At the r2SCAN and r2SCAN+rVV10 level, epsilon-InSe shows a static relative permittivity of 9.7. In experiments on InSe (phase not stated), the static permittivity is 10.6.